Calculated properties

We ran r²SCAN on the point defect Na<sub>Sr</sub> in ordered Sr<sub>0.5</sub>Ca<sub>0.5</sub>Ga<sub>2</sub> in F-43m (12.5% Na doping) and found that its mean distance from the doped site to its 16 nearest neighbours is 3.309 Å.

We ran r²SCAN on the point defect Si<sub>Bi</sub> in Ag<sub>4</sub>SnBi in F-43m (1 in every 4 substituted) and found that its mean distance from the doped site to its 16 nearest neighbours is 3.356 Å and its change in volume per atom is -1.423 %.

When Hf substituting for Sc (next to 12 Co, 1 Sc and 3 Zr) in Sc3ZrCo8 in R3m (1 in 9) is calculated with r²SCAN (remark: doubtful: the cells may be in different spin or electronic states, so their differences needn't come from the stated change), the mean distance from the doped site to its 16 nearest neighbours is 2.845 Å.

When the point defect Y<sub>Sr</sub> in SrMg<sub>6</sub>Ag<sub>2</sub> in P4/mmm (1 in every 4 substituted) is calculated with r²SCAN, the mean distance from the doped site to its 16 nearest neighbours is 3.561 Å and the change in volume per atom is -1.798 %.

When Zr substituting for Ba in BaAg2In2 in Cmme (1 in 6) is calculated with r²SCAN (remark: doubtful: the cell's symmetry or starting geometry may have kept it from a lower structure), the mean distance from the doped site to its 16 nearest neighbours is 3.663 Å.

We ran r²SCAN on the point defect K<sub>Na</sub> in NaBi<sub>2</sub> in Fd-3m (25% K doping) (remark: doubtful: a reported test of magnetic order or of stability may not show what is said of it) and found that its mean distance from the doped site to its 16 nearest neighbours is 4.007 Å and its change in volume per atom is 0.835 %.